Calculated properties

Ti2Ni2Ir2ZnAl [P-4m2, no. 115], 193Ir Mössbauer resonance
functional: DFT-r2SCAN
Ir isomer shift relative to Ir metal: 1.06 mm/s

silver neptunyl(V) selenite [P2_1/c, no. 14]
functional: DFT-r2SCAN
magnetic moment: 0.0 μB per atom

YNi6Ga6 [Immm]
functional: DFT-r2SCAN
avg. Bader charge (Y): 1.66 e
avg. Bader charge (Ni): -0.38 e
avg. Bader charge (Ga): 0.10 e

KBa2CrCl8 [P-1, no. 2]
functional: DFT-HSE06
calculated energy gap: 3.6 eV

RaCl2·H2O [Pnma]
functional: DFT-r2SCAN
principal EFG component Vzz at the Ra site: -11.1 ×10²¹ V/m²
(Vxx − Vyy)/Vzz at the Ra site: 0.68
principal EFG component Vzz at the O site: -14.4 ×10²¹ V/m²
(Vxx − Vyy)/Vzz at the O site: 0.81
abs(CQ) for O: 8.89 MHz
highest-frequency O NQR line: 2.43 MHz

BaSi2O2N2 [Cmc21]
functional: DFT-r2SCAN
r2SCAN gap without SOC: 3.53 eV
measured: BaSi2O2N2 (phase not stated): band gap = 6.6 eV

SrNi2Cu [R-3m, no. 166]
functional: DFT-r2SCAN
incompressibility: 76 GPa

V5S8 [C2/m]
functional: GW (G0W0@HSE06)
calculated energy gap: 0.9 eV

MgNb2Rh3 [P4/mmm, no. 123]
functional: DFT-r2SCAN
principal EFG component Vzz at the Mg site: -0.04 ×10²¹ V/m²
principal EFG component Vzz at the Nb site: 0.04 ×10²¹ V/m²

Mg2Ir3PtSn4 [P-4m2, no. 115]
functional: DFT-r2SCAN
hyperbolic bandwidth: 0.00 eV
mean interband ε″ (800–2500 nm): 28

ZnGa4Sn [C2/m]
functional: DFT-r2SCAN
absorption cross section per unit volume of a small sphere in water from 400 to 700 nm: 5.0 μm²/μm³
absorption cross section per unit volume of a small sphere in water from 700 to 1350 nm: 1.4 μm²/μm³

Sc7InS5 [Cmcm, no. 63]
functional: DFT-r2SCAN
elastic stiffness constant C44: 46.2 GPa
elastic stiffness constant C55: 52.4 GPa
elastic stiffness constant C66: 82.3 GPa